Si(100)-(2×1) with two H per dimer, one on each dimer atom, reaction Si-H* + Si2H6 → Si-SiH3* + SiH4, lateral cell area: 1.18 nm² by ωB97M-V//r2SCAN+rVV10 with a CCSD(T) cluster correction (remark: r2SCAN+rVV10 missed its lab check on barriers) => apparent barrier (transition state vs. separated reactants) 2.19 eV
a-SiO<sub>2</sub> slab with 4.1 surface OH per nm², reaction [C2H3O2]* + MoO2Br2 → Br* + [C2H3O2]MoO2Br at a full inhibitor layer of acetic acid (bound by AcOH + OH* → C2H3O2* + H2O; 3.4 per nm²), less one molecule per cell,, lateral cell area: 1.45 nm² by optB88-vdW//r2SCAN+rVV10 (remark: not checked against measurements; one patch of a glass that a learned potential made; the slab has a lower form) => apparent barrier (transition state vs. separated reactants) 0.91 eV, activation barrier from the adsorbed state 1.76 eV, energy change of reaction from isolated reactants to adsorbed products -0.37 eV, overall reaction energy, separated reactants to separated products 0.52 eV
a-Al<sub>2</sub>O<sub>3</sub> slab with 7.2 surface OH per nm², reaction W(CO)6 → W(CO)5* + CO at a full inhibitor layer of (dimethylamino)trimethylsilane (bound by SiMe3(NMe2) + H* → SiC3H9* + C2H7N; 2.7 per nm²), less one molecule per cell,, lateral cell area: 1.11 nm² by r2SCAN+rVV10 (remark: not checked against measurements; one patch of a glass that a learned potential made; the slab has a lower form) => apparent barrier (transition state vs. separated reactants) 0.76 eV, activation barrier from the adsorbed state 1.46 eV, transition-state destabilization by the inhibitor (positive if raised), inhibited minus uninhibited surface at their respective best sites 0.22 eV, energy change of reaction from isolated reactants to adsorbed products -0.14 eV, overall reaction energy, separated reactants to separated products 0.11 eV
bare Mo(110), reaction Mo(NMe2)4 → C8H23MoN4* + H* (by C-H scission; Mo(NMe2)4 = tetrakis(dimethylamido)molybdenum) at a full inhibitor layer of acetylacetone (enol) (bound by Hacac → C5H7O2* + ½ H2; 3.3 per nm²), 1.54 nm² cell by rev-vdW-DF2//r2SCAN+rVV10 (remark: not checked against measurements; an unconfirmed saddle) => apparent barrier (transition state vs. separated reactants) 1.65 eV, activation barrier from the adsorbed state 2.26 eV, transition-state destabilization by the inhibitor (positive if raised), inhibited minus uninhibited surface at their respective best sites 5.18 eV
hydroxylated monoclinic ZrO<sub>2</sub>(-111) facet bearing 4.5 bridging OH groups per square nanometer, reaction O-H* + Hf(NMe2)4 → O-Hf(NMe2)3* + HNMe2 (Hf(NMe2)4 = tetrakis(dimethylamido)hafnium) at a full inhibitor layer of ethanol (bound by EtOH + OH* → C2H5O* + H2O; 4.5 per nm²), less one molecule per cell,, lateral cell area: 1.33 nm² by HSE06-D3(BJ)//r2SCAN+rVV10 (remark: not checked against measurements) => apparent barrier (transition state vs. separated reactants) -1.19 eV, activation barrier from the adsorbed state 0.07 eV, transition-state destabilization by the inhibitor (positive if raised), inhibited minus uninhibited surface at their respective best sites 1.52 eV, energy change of reaction from isolated reactants to adsorbed products -2.22 eV, overall reaction energy, separated reactants to separated products -1.49 eV
clean (0001) facet of Ru, reaction Ru(dmbd)(CO)3 → C9H9O3Ru* + H* (by C-H scission; Ru(dmbd)(CO)3 = tricarbonyl(2,3-dimethylbutadiene)ruthenium) at a full inhibitor layer of 3-hexyne (bound by hexyne → C6H9* + ½ H2; 3.2 per nm²), less one molecule per cell,, lateral cell area: 1.57 nm² by r2SCAN+rVV10 (remark: not checked against measurements) => apparent barrier (transition state vs. separated reactants) 0.73 eV, activation barrier from the adsorbed state 1.28 eV, transition-state destabilization by the inhibitor (positive if raised), inhibited minus uninhibited surface at their respective best sites 4.59 eV
amorphous Si3N4 with 4.3 NH2 and 4.3 NH per nm², reaction MoF6 → MoF5* + F* at a full inhibitor layer of acetic acid (bound by AcOH + NH2* → C2H3O2* + NH3; 4.3 per nm²), 1.16 nm² cell by rev-vdW-DF2//r2SCAN+rVV10 (remark: not checked against measurements; from a constrained structure, not a true saddle; its edge-sharing tetrahedra may be unusually reactive; one patch of a glass that a learned potential made; the slab has a lower form) => apparent barrier (transition state vs. separated reactants) 0.09 eV, activation barrier from the adsorbed state 0.53 eV, transition-state destabilization by the inhibitor (positive if raised), inhibited minus uninhibited surface at their respective best sites 0.53 eV
amorphous InGaZnO4 with 6.9 OH per nm², reaction O-H* + Ru(tmm)(CO)3 → O-Ru(CO)3(tmm·H)* (Ru(tmm)(CO)3 = tricarbonyl(trimethylenemethane)ruthenium) at a full inhibitor layer of (dimethylamino)trimethylsilane (bound by SiMe3(NMe2) + H* → SiC3H9* + C2H7N; 3.4 per nm²), 1.16 nm² cell by rev-vdW-DF2//r2SCAN+rVV10 (remark: not checked against measurements; a surface atom is drawn up, over an unknown barrier; from a constrained structure, not a true saddle; one patch of a glass that a learned potential made; the slab has a lower form) => apparent barrier (transition state vs. separated reactants) 2.96 eV, activation barrier from the adsorbed state 3.33 eV, transition-state destabilization by the inhibitor (positive if raised), inhibited minus uninhibited surface at their respective best sites 2.57 eV
organosilicate glass (SiCOH) with CH3/Si = 2/3 (Si<sub>27</sub>C<sub>18</sub>O<sub>45</sub>H<sub>54</sub> model), reaction Si-O + HCl → Si-Cl + H-O of one molecule with one Si-O bond, for one 1.63 Å Si–O bond selected for low transition-state energy, attacked Si coordinated by 3 O and 1 C, leaving O by 2 Si, Si–O–Si angle 140° by r2SCAN+rVV10 (remark: barely checked against measurements; the glass is a bond-switching model; probably about 0.2 eV too low, to judge by coupled cluster on molecules) => transition state energy E<sub>TS</sub> (referenced to the free gas and pristine glass) 0.80 eV, barrier to reaction from the molecule's energetically most favourable state beside the bond 1.19 eV
Si<sub>30</sub>C<sub>10</sub>O<sub>55</sub>H<sub>30</sub> supercell representing OSG (SiCOH) with 1 terminal methyl per 3 Si, reaction Si-O + HCl → Si-Cl + H-O of one molecule with one Si-O bond, for one representative 1.62 Å Si–O bond, attacked Si coordinated by 4 O, leaving O by 2 Si, Si–O–Si angle 132° by r2SCAN+rVV10 (remark: barely checked against measurements; the glass is a bond-switching model; probably about 0.2 eV too low, to judge by coupled cluster on molecules; the highest of 2 saddles) => transition state energy E<sub>TS</sub> (referenced to the free gas and pristine glass) 1.44 eV, barrier to reaction from the molecule's energetically most favourable state beside the bond 1.79 eV
clean (110) facet of W, reaction Mo(cht)(CO)3 → C10H7MoO3* + H* (by C-H scission; Mo(cht)(CO)3 = tricarbonyl(cycloheptatriene)molybdenum) at a full inhibitor layer of 3-hexyne (bound by hexyne → C6H9* + ½ H2; 3.4 per nm²), lateral cell area: 1.48 nm² by optB88-vdW//r2SCAN+rVV10 (remark: not checked against measurements; the top may be a constrained point on the way into the layer) => apparent barrier (transition state vs. separated reactants) 2.96 eV, transition-state destabilization by the inhibitor (positive if raised), inhibited minus uninhibited surface at their respective best sites 7.67 eV
TiN (100), bare, reaction RuCp2 → C10H9Ru* + H* (by C-H scission, with the H going to the surface's N; RuCp2 = bis(cyclopentadienyl)ruthenium) at a full inhibitor layer of butanethiol (bound by BuSH → C4H9S* + ½ H2; 5.6 per nm²), lateral cell area: 1.78 nm² by optB88-vdW//r2SCAN+rVV10 (remark: not checked against measurements; from a constrained structure, not a true saddle; the inhibitors move aside, over an unknown barrier; the reference layer relaxed to a lower form) => apparent barrier (transition state vs. separated reactants) 6.15 eV, activation barrier from the adsorbed state 6.73 eV, transition-state destabilization by the inhibitor (positive if raised), inhibited minus uninhibited surface at their respective best sites 5.84 eV